Computed values

At the r2SCAN meta-GGA level, rhombohedral VMgSe$_2$ (No. 166) shows a ΔE$_f$ of -1.20 eV atom⁻¹.

According to HSE06+D3, triclinic C$_{24}$H$_{20}$O$_2$N$_8$S$_{16}$ (No. 2) has a ΔE$_f$ of 0.08 eV atom⁻¹.

According to r2SCAN meta-GGA, Ti3WN6 (R-3m) has a ΔE$_f$ of -1.00 eV atom⁻¹.

At the DFT (PBEsol) level, rhombohedral Be$_6$Ni$_2$Fe$_5$ (No. 166) shows a ΔE$_f$ of -0.12 eV atom⁻¹.